First-principles data

Compound; Space group; Case; Method; r_min(As–W), charge state q = 0 [Å]; As off-site displacement, q = 0 [Å]; r_min(As–W), charge state q = -1 [Å]; As off-site displacement, q = -1 [Å]
2H-WS2; P63/mmc; As on S's site; DD-RSH-CAM; 2.52; 0.20; 2.54; 0.21